Calculated properties

CoNiSi in Pnma, (110) surface, 5.9 Å film by hybrid DFT (HSE06) (remark: doubtful: it includes the strain energy of another functional's geometry) → surface energy σ 1.08 J/m2